{"formula": "gas-phase dissociation PCl2(SMe) → PCl2 + SMe", "xc": "ωB97M-V//ωB97X-D3(BJ)", "remark": "not checked against measurements", "dissociation energy at 0 K [eV]": 2.68}
{"formula": "gadolinium-doped HfO₂ in the polar Pca2_1 phase, Gd on 6.25% of cation sites with compensating V_O on 1.56% of O sites", "case": "(001)-oriented film, ε = -2% (biaxial), one Hf₃₀Gd₂O₆₃ special quasirandom structure, monodomain, x1 along the long cell axis, x3 along P referenced to fluorite", "xc": "LDA", "remark": "not checked against measurements", "piezoelectric stress coefficient e33 [C m⁻²]": -1.04, "piezoelectric stress coefficient e31 [C m⁻²]": -0.56, "piezoelectric stress coefficient e32 [C m⁻²]": -1.47, "piezoelectric stress coefficient e15 [C m⁻²]": 0.06, "piezoelectric stress coefficient e24 [C m⁻²]": 0.83}
{"formula": "third intermediate in the aqueous cleavage of the Si-N bond of Si(NH2)2F-NHSiH3 (a cluster model of silicon nitride) by water (helped by H2PO4⁻)", "case": "3 further explicit waters, etchant at 1 mol/L, associative path; at this point: adduct", "xc": "ωB97M-V/SMD//B3LYP-D4", "Wiberg index of the scissile Si–N bond to the leaving group": 0.71, "IAO partial charge of the central Si [e]": 1.81, "partial charge on the leaving nitrogen from intrinsic atomic orbital analysis [e]": -1.16, "Wiberg bond order of the new Si–O bond": 0.71}
{"formula": "TiB₂(0001)/w-Al₀.₇₅Sc₀.₂₅N(0001)/TiB₂(0001) junction in short circuit with Ti termination of both electrodes", "case": "8 cation planes thick, ordered alloy with zigzag chains of the rarer cation, AlB2-type TiB2 strained to fit the film, abrupt single-domain model, planes counted from the interface that the polarization points away from", "xc": "r2SCAN+rVV10", "remark": "not checked against measurements; the electrode is strained by up to 6.8%", "out-of-plane component of the cation–anion relative polar displacement for cation layer 1 [Å]": 0.56, "out-of-plane component of the cation–anion relative polar displacement for cation layer 2 [Å]": 0.56, "out-of-plane component of the cation–anion relative polar displacement for cation layer 3 [Å]": 0.56, "out-of-plane component of the cation–anion relative polar displacement for cation layer 4 [Å]": 0.56, "out-of-plane component of the cation–anion relative polar displacement for cation layer 5 [Å]": 0.56, "out-of-plane component of the cation–anion relative polar displacement for cation layer 6 [Å]": 0.56}
{"formula": "initially bare NiAl(110), after adsorbing 17.3 S per nm²", "case": "0.92 nm² cell", "xc": "r2SCAN+rVV10", "remark": "a rebuilt layer, which a real surface needn't reach; from a provisional projection; r2SCAN+rVV10's magnetism here may be an artefact", "mean ICOHP of the intact Al–Ni back bonds before modification, for surface Al bonded to 1 S of the added atoms [eV]": -1.32, "final-state average ICOHP of the unbroken back bonds to Ni of surface Al atoms having 1 added S neighbors [eV]": -1.28}
{"formula": "single Al adatom on α-cristobalite SiO2(101) with 4.9 F per nm²", "case": "without surface reaction", "xc": "rev-vdW-DF2", "remark": "the same calculation in r2SCAN+rVV10 missed its lab check", "binding energy relative to the free atom (positive = bound) [eV]": 0.25}
{"formula": "gas-phase reaction Al(EtCp)Cl2 → AlCl2 + EtCp", "xc": "ωB97M-V//PBE0-D3(BJ)", "remark": "not checked against measurements", "reaction enthalpy at 298 K [kJ mol⁻¹]": 345.6}
{"formula": "a-InGaZnO (In:Ga:Zn = 5:1:3)", "case": "Ga atom (with a share of the trapped electrons; neighbours O at 1.84, 1.91 and 1.92 Å; nearest metal In at 2.84 Å; 1.83 Å from the defect) at an O vacancy (charge 0; the missing O was bonded to 2 In, 1 Ga and 1 Zn; nearest metals Ga at 1.8 Å, In at 2.1 Å, In at 2.1 Å, Zn at 2.5 Å and Ga at 3.5 Å)", "xc": "LAK ΔSCF on r2SCAN geometries", "remark": "not checked against measurements; a learned potential made the glass", "ΔE_B(Ga 2p) with respect to the pristine-film Ga average [eV]": -0.38}
{"formula": "polar Pca2₁ Hf₀.₅Zr₀.₅O₂ with cation-site V and anion-site N fractions of 6.25% and 3.12% respectively", "case": "fully relaxed, single Hf₁₅Zr₁₅V₂O₆₂N₂ SQS", "xc": "r2SCAN+rVV10", "cell volume normalised by the number of cation sites [Å3]": 33.41, "mean anion polar displacement (fluorite reference) [Å]": 0.267}
{"formula": "Ir(111)-(2×2) with 0.25 ML of O in fcc sites", "case": "C atom (bonded to 3 H and N; one of 8 alike) of intact adsorbed Sn(NMe2)4, 0.98 nm⁻² coverage", "xc": "PBEsol ΔSCF on r2SCAN+rVV10 geometries", "remark": "its lab check passed, but had no case like this; partly dissociated, with a bond stretched by over 18%", "E_B(C 1s) (E_F = 0, calibrated to one experimental line) [eV]": 284.32}
{"formula": "LaCl₃(101̄0) slab", "case": "reaction La* + 3 Cl* + 2 PMe3(g) → La vacancy + LaCl3(PMe3)2(g) at a top La atom (originally bonded to 8 Cl), surface area of 1.96 nm² per cell", "xc": "RPBE//r2SCAN+rVV10", "remark": "not checked against measurements", "ΔE_rxn per atom removed (overall reaction) [eV]": 0.82}
{"formula": "a-InGaZnO (In:Ga:Zn = 4:2:3)", "case": "Ga atom (bonded to 4 O; 2.86 Å from the defect) at interstitial H (charge -1; as H on metal; nearest metals In at 1.9 Å, In at 1.9 Å, Ga at 2.8 Å, Ga at 2.9 Å and In at 3.2 Å)", "xc": "LAK on r2SCAN geometries", "remark": "such values missed their lab check; a learned potential made the glass; usually not the lowest form at this charge", "gallium-71 quadrupolar coupling C_Q [MHz]": -16.4}
{"formula": "HfO2/SiO2 on Si0.75Ge0.25(001) strained to Si", "case": "O atom (bonded to 2 Si at 1.62 to 1.69 Å with an angle of 140°; 3.4 Å from the defect's centre; 1.0 Å into the amorphous SiO2 from the Si0.75Ge0.25/SiO2 interface at the channel's upper face) at a Si dangling bond (backed by two Si and one Ge) (charge -1; 0.1 Å into the Si0.75Ge0.25 from the Si0.75Ge0.25/SiO2 interface at the channel's upper face) in a stack", "xc": "HSE06", "remark": "one small model of the interface; the alloy is an ordered stand-in", "IAO partial charge on O in the ground state [e]": -0.91}
{"formula": "thermal ALD of IrAl on Al/Ir-terminated IrAl(110) using IrF₆, Al(CH₃)₂Cl and H₂ in sequence", "case": "doses: 10 Pa for 2 s then 100 Pa for 10 s then 100 Pa for 10 s, with 5 s purges", "xc": "a mean-field microkinetic model on optB88-vdW//rev-vdW-DF2 (worse than guessing on published processes)", "remark": "this model missed its lab check; saturation is unsure, as dense layers rebuild the surface; self-limited growth; the amount may depend on the film's assumed reach; the cycles swing, perhaps falsely, and their mean is taken", "net Al deposition per ALD cycle at 400 °C [atoms/nm²]": 2.8, "net Ir deposition per ALD cycle at 400 °C [atoms/nm²]": 3.7}
{"formula": "nickel monosilicide", "sg": "Pnma, no. 62", "case": "interstitial sodium (Naᵢ) diffusion, lattice parameters b < a < c", "xc": "r2SCAN", "Bader charge of Na in the lowest-energy configuration [e]": 0.74, "magnetic moment of Na in the lowest-energy state [Bohr magnetons]": 0.0, "relaxation volume Ω_rel of the lowest-energy state [Å3]": 23.9, "shortest Na–Si interatomic distance in the most stable configuration [Å]": 2.49, "shortest Na–Ni interatomic distance in the most stable configuration [Å]": 2.53}
{"formula": "amorphous Ta₄N₅ with one Ta atom replaced by Nb", "case": "mean value over the sites sampled", "xc": "r2SCAN", "remark": "not checked against measurements; a learned potential made the glass; sites were chosen for an easy hop of the host's atom", "binding energy of the solute–V_Ta pair at neighbouring sites (positive = bound) [eV]": -0.13, "E_m (hop into adjacent Ta vacancy) [eV]": 0.88, "vacancy-hop activation energy relative to Ta self-diffusion (migration barrier difference minus binding energy) [eV]": 0.10}
{"formula": "free-standing rutile (P42/mnm) GeO₂(110) slab with 4 cation layers", "case": "4 adsorbed H₂O per face in a 2×1 cell (36 Å²)", "xc": "r2SCAN+rVV10", "remark": "not checked against measurements", "energy above the bulk rutile polymorph (P42/mnm) plus free H₂O at 0 K [meV per cation]": -200.6}
{"formula": "gas-phase abstraction Ir(EtCp)(chd) + H → Ir(cyclo[C(CH2CH2)CHCHCHCH])(chd) + H2", "case": "chd: 1,3-cyclohexadiene", "xc": "ωB97X-D3(BJ)", "d(C-H) for the reacting bond of reactant 1 [Å]": 1.10, "Mayer bond order of the reacting C-H bond in the first reactant": 0.97, "first reactant's Hirshfeld charge on iridium [e]": 0.15, "q(C) at the reaction center of reactant 1 (Hirshfeld) [e]": -0.12}
{"formula": "CCH₂OH adsorbed on the Ru(0001) surface", "xc": "optB88-vdW//rev-vdW-DF2", "remark": "the same calculation in rev-vdW-DF2 missed its lab check", "energy of formation from CH₄(g), H₂O(g) and H₂(g) [eV]": 1.71}
{"formula": "surface reaction CCO_ads → C2_ads + O_ads on Mo(110) with 10.7 × 10¹⁴ cm⁻² of preadsorbed O", "case": "in-plane cell area 1.12 nm²", "xc": "harmonic transition-state theory on r2SCAN+rVV10//rev-vdW-DF2", "remark": "the same calculation in rev-vdW-DF2 missed its lab check on clean surfaces' barriers; the layer has a lower arrangement that the search missed; the barrier may be too high, as the path starts above the reactants' lowest state; the layer rearranges into a higher form than its reference, and a lower one may exist", "log10 of the rate constant of the forward reaction in s⁻¹ at 200 °C": -10.9, "log10 of the rate constant of the forward reaction in s⁻¹ at 300 °C": -7.1, "log10 of the rate constant of the forward reaction in s⁻¹ at 400 °C": -4.3}
{"formula": "V_O near the SiO₂/Si₃N₄ interface", "case": "at a depth of 0.4 Å in amorphous SiO₂ from interface 1, 2-fold coordinated by Si", "xc": "HSE06", "remark": "one site in one model", "total spin magnetic moment (q = +2) [Bohr magnetons]": 0.00, "shortest Si···Si separation across the vacancy, charge state +2 [Å]": 4.07}
{"formula": "slab model of the monoclinic ZrO₂ (110) surface (P21/c, free-standing, 8 cation layers)", "case": "pristine surfaces, 2D lattice optimized, areas of the initial as-cut cell", "xc": "one-shot HSE06 on r2SCAN+rVV10 orbitals and geometries", "remark": "this method missed its lab check; the k-mesh can miss a band edge", "bulk-referenced ionization potential (average of the two surfaces) [eV]": 6.89}
{"formula": "a-InGaZnO (In:Ga:Zn = 3:2:1)", "case": "In atom (with a share of the trapped electrons; neighbours O at 2.20, 2.22, 2.23, 2.41 and 2.61 Å; nearest metal Ga at 2.82 Å; 6.3 Å from the defect) at an O vacancy holding one H (charge -1; as H on metal; the missing O was bonded to 3 In and 1 Ga; nearest metals Ga at 2.0 Å, In at 2.3 Å, In at 2.3 Å, In at 2.8 Å and Zn at 3.5 Å)", "xc": "HSE06 ΔSCF on r2SCAN geometries", "remark": "not checked against measurements; a learned potential made the glass; it may ionize in a larger cell; metals trap two of the electrons, and in HSE06 such forms are almost never as stable as charge +1; includes a lasting rearrangement of the glass; without the cell's charged background, about 0.2 eV higher per unit of positive charge", "ΔE_B(In 3d) with respect to the pristine-film In average [eV]": -0.99}
{"formula": "elementary step CCCCC* → CCC* + C2* on θ-CuAl₂(001) with Al termination", "xc": "rev-vdW-DF2", "remark": "not checked against measurements; the surface itself rearranges", "ΔE of reaction with adsorbates at infinite separation [eV]": 0.47}
{"formula": "HCl on Ge(100)(2×1) with a single SH and a single H on each dimer, the SH groups aligned on one side of the row", "case": "non-dissociative adsorption, θ = 0.78 nm⁻²", "xc": "r2SCAN+rVV10", "Bader net charge on the adsorbed molecule or its fragments [e]": -0.07, "E_vac(after adsorption) − E_vac(before adsorption) [eV]": 0.16}
{"formula": "a-InGaZnO (In:Ga:Zn = 1:1:4)", "case": "Zn atom (with a share of the trapped electrons; neighbours O at 1.96, 2.09 and 2.19 Å; nearest metal Ga at 2.57 Å; 1.72 Å from the defect) at an O vacancy (charge 0; the missing O was bonded to 1 In, 1 Ga and 2 Zn; nearest metals Ga at 1.6 Å, Zn at 1.7 Å, In at 2.4 Å, Zn at 2.6 Å and Zn at 3.3 Å)", "xc": "r2SCAN ΔSCF", "remark": "not checked against measurements; a learned potential made the glass", "ΔE_B(Zn 2p) with respect to the pristine-film Zn average [eV]": 0.38}
{"formula": "the reaction CHCHC* → CCHC* + H* on Rh(111) precovered with 4.0 I per nm²", "case": "1.01 nm² cell", "xc": "RPBE//rev-vdW-DF2", "remark": "not checked against measurements", "ΔE of reaction with adsorbates at infinite separation [eV]": 0.37}
{"formula": "the gas-phase dissociation Rh(MeCp)(C2H4)2 → Rh(MeCp)(C2H4) + C2H4", "xc": "r2SCAN-D4//ωB97X-D3(BJ)", "remark": "not checked against measurements", "dissociation energy at 0 K [eV]": 1.78}
{"formula": "gallia", "sg": "C2/m, no. 12", "case": "β-Ga₂O₃ prototype, setting b < c < a, β = 104°, tensile axis ∥ [101], other σ_ij = 0", "xc": "r2SCAN", "remark": "this method missed its lab check", "tensile σ_ideal (first true-stress peak) [GPa]": 12.6, "ratio of theoretical strength to Young's modulus (σ_th/E)": 0.084}
{"formula": "NH₃-facilitated splitting of the Si–N linkage of SiF₃-N(SiH₃)₂ (a molecular model of silicon nitride) by water in aqueous media", "case": "3 additional explicit water molecules, 1 M etchant, associative mechanism", "xc": "r2SCAN-D4/SMD//B3LYP-D4", "remark": "this method missed its lab check; the change with temperature is unreliable; ωB97M-V's Si-N barriers are far below those from measured etch rates", "log10(k_Eyring/s⁻¹) per bond at 80 °C with 1 mol/L etchant": 6.0}
{"formula": "amorphous gallium zinc oxide with an atomic Ga:Zn ratio of 1:2", "case": "O atom (bonded to 2 Ga and 1 Zn; 3.08 Å from the defect) at an O vacancy holding one H (charge +1; as H on metal; the missing O was bonded to 2 Ga and 1 Zn; nearest metals Ga at 1.7 Å, Zn at 2.9 Å, Ga at 3.0 Å, Zn at 3.4 Å and Zn at 3.4 Å)", "xc": "LAK on r2SCAN geometries", "remark": "such values missed their lab check; a learned potential made the glass", "oxygen-17 quadrupolar coupling C_Q [MHz]": -3.36}
{"formula": "SiI2CH2CHCH2 adsorbed on Si-terminated PtSi(011) (axes b < a < c)", "xc": "r2SCAN+rVV10//rev-vdW-DF2", "remark": "the same calculation in rev-vdW-DF2 missed its lab check", "formation energy w.r.t. CH₄(g) + SiH₄(g) + HI(g) + H₂(g) [eV]": -1.16}